Calculated properties

[DFT-r2SCAN] V₂ZrCaO₈ [I-4m2]: C11 = 261 GPa, C12 = 54.6 GPa, C13 = 91.4 GPa, C33 = 350 GPa, C44 = 48.3 GPa, C66 = 22.1 GPa
[DFT-r2SCAN] NaGe₆As₆ [C2/m]: interband imaginary permittivity ε″ at 3 eV = 14, interband imaginary permittivity ε″ at 5 eV = 13
[DFT-r2SCAN] Lu5Re2C7 [Cmmm]: color coordinate L* = 70, redness (a*) = 3, b* value = -4, chroma (C*ab) = 5
[r2SCAN+SOC] TiLuO₃Cl [C2/m]: spin splitting of the valence band = 0.00 meV, valence-band spin-splitting constant = 0.00 eV Å, magnitude of the conduction-band spin splitting = 0.00 meV, SOC-induced spin-splitting parameter α (conduction band) = 0.00 eV Å
[DFT-r2SCAN] ScRh4CuIn2 [P4/mmm]: volume-specific absorption cross-section σ_abs/V of a small sphere in H₂O (400–700 nm) = 14 μm²/μm³, volume-specific absorption cross-section σ_abs/V of a small sphere in H₂O (700–1350 nm) = 5.0 μm²/μm³
[DFT-r2SCAN] In₅CuY₃ [P-62m]: average volume per atom = 24 Å³ per atom
[DFT-r2SCAN] RhRuCaAs₂ [I-4m2], 99Ru Mössbauer parameters: Ru Mössbauer isomer shift with respect to ruthenium metal = -0.56 mm/s, eQV_zz(Ru) = 0.00 mm/s, principal EFG component Vzz at the Ru site = -0.04 ×10²¹ V/m², η of the EFG at Ru = 0.00
[DFT-r2SCAN] Hf₁₀C₉ [C2/c]: mean Bader charge on hafnium atoms = 1.92 e, mean Bader charge on carbon atoms = -2.13 e
[r2SCAN+U] DyCuTe₂O₆Cl [P2₁/c]: Dy 5d electron count per atom (filled states) = 1.1, occupied Dy 5d band centre relative to the VBM = -3.40 eV, Cu 3d electron count per atom (filled states) = 9.2, occupied Cu 3d band centre relative to the VBM = -3.30 eV, Te 5s electron count per atom (filled states) = 1.4, occupied Te 5s band centre relative to the VBM = -8.24 eV
[DFT-r2SCAN] SrPtCu [Imma]: interband imaginary permittivity ε″ at 3 eV = 10, interband imaginary permittivity ε″ at 5 eV = 5.2
[DFT-r2SCAN] LaRuSi2 [P21/m]: DOS(EF) = 0.42 per eV per atom
[DFT-r2SCAN] NbDyO₄ [C2/c]: C44 = 58.6 GPa, C55 = 86.4 GPa, C66 = 56.7 GPa, C15 = 28.3 GPa, C25 = -2.4 GPa, C35 = -26.3 GPa
[r2SCAN+rVV10] Bi₂Ca₄N [I4/mmm]: average volume per atom = 27 Å³ per atom
[r2SCAN shifted to the HSE06 gap] KSr₄B₃O₉ [Ama2]: refractive index extrapolated to infinite wavelength = 1.69, ε_inf = 2.86, 589 nm refractive index = 1.71, long-wavelength refractive-index anisotropy = 0.028, birefringence at 589 nm = 0.029, Abbe number Vd = 63
[DFT-r2SCAN] SnNb₄GeB₂ [P-6m2]: mean Bader charge on niobium atoms = 1.18 e, mean Bader charge on tin atoms = -0.64 e, mean Bader charge on germanium atoms = -0.88 e, mean Bader charge on boron atoms = -1.60 e
[r2SCAN+rVV10] Tl₂AcO [P4/nmm]: Tl 6p electron count per atom (filled states) = 1.6, occupied Tl 6p band center relative to the Fermi level = -2.50 eV, O 2p electron count per atom (filled states) = 4.6, occupied O 2p band center relative to the Fermi level = -4.54 eV